Calculated properties

| crystal | symmetry | system | method | remark | result |
|---|---|---|---|---|---|
| corundum-type Ga2O3 | - | substitutional Fe on the Ga site (Fe_Ga), defect charge +2, spin moment 3 μB, concentration 1·10²⁰ cm⁻³, neglecting scattering by free electrons and holes | HSE06 (partly with r2SCAN force constants) + T-matrix and Boltzmann transport | the same calculation in r2SCAN missed its lab check on dopants that give free carriers; the defect's scattering is probably a little low; leaves out scattering by the defect's spin or reorientation | average inverse relaxation time for phonon-defect scattering at 1.5 THz 1.9 ns⁻¹; average inverse relaxation time for phonon-defect scattering at 2 THz 7.7 ns⁻¹; average inverse relaxation time for phonon-defect scattering at 3 THz 83 ns⁻¹; average inverse relaxation time for phonon-defect scattering at 4 THz 74 ns⁻¹; average inverse relaxation time for phonon-defect scattering at 6 THz 86 ns⁻¹; average inverse relaxation time for phonon-defect scattering at 8 THz 110 ns⁻¹ |
| ZnInGaO4 | #160 | substitutional As on the In site (As_In), ordered cell, neutral defect density 1e20 cm⁻³ | HSE06 (partly with r2SCAN force constants) + T-matrix and Boltzmann transport | the same calculation in r2SCAN missed its lab check; the real, disordered material conducts heat much less well | average inverse relaxation time for phonon-defect scattering at 0.5 THz 0.015 ns⁻¹; average inverse relaxation time for phonon-defect scattering at 1.5 THz 1.4 ns⁻¹ |
| ZnTe | - | substitutional O on the Te site (O_Te), 1 x 10^20 uncharged defects per cm³, oxygen relaxed away from the ideal site | PBEsol (partly with r2SCAN force constants) + T-matrix and Boltzmann transport | the same calculation in r2SCAN missed its lab check | average inverse relaxation time for phonon-defect scattering at 0.5 THz 0.68 ns⁻¹; average inverse relaxation time for phonon-defect scattering at 1 THz 34 ns⁻¹; average inverse relaxation time for phonon-defect scattering at 1.5 THz 46 ns⁻¹; average inverse relaxation time for phonon-defect scattering at 2 THz 74 ns⁻¹ |
| monoclinic HfO2 | P21/c | As on Hf's site, charge +1, no free-carrier scattering, 1e20 defects/cm³ | PBEsol (partly with r2SCAN force constants) + T-matrix and Boltzmann transport | the same calculation in r2SCAN missed its lab check on dopants that give free carriers; the defect's scattering is probably a little low; the host's anharmonic force constants fit less well than usual | average inverse relaxation time for phonon-defect scattering at 1.5 THz 2.3 ns⁻¹; average inverse relaxation time for phonon-defect scattering at 2 THz 9.2 ns⁻¹; average inverse relaxation time for phonon-defect scattering at 3 THz 54 ns⁻¹; average inverse relaxation time for phonon-defect scattering at 4 THz 69 ns⁻¹; average inverse relaxation time for phonon-defect scattering at 6 THz 84 ns⁻¹; average inverse relaxation time for phonon-defect scattering at 8 THz 140 ns⁻¹ |
| bixbyite In2O3 | #206 | substitutional Au on the In site (Au_In), In site with S6 symmetry, neutral charge state, defect concentration 1 × 10²⁰ cm⁻³ | r2SCAN + T-matrix and Boltzmann transport | this method missed its lab check | average inverse relaxation time for phonon-defect scattering at 0.5 THz 0.038 ns⁻¹; average inverse relaxation time for phonon-defect scattering at 1 THz 0.55 ns⁻¹; average inverse relaxation time for phonon-defect scattering at 1.5 THz 3.0 ns⁻¹; average inverse relaxation time for phonon-defect scattering at 2 THz 12 ns⁻¹; average inverse relaxation time for phonon-defect scattering at 3 THz 42 ns⁻¹; average inverse relaxation time for phonon-defect scattering at 4 THz 53 ns⁻¹ |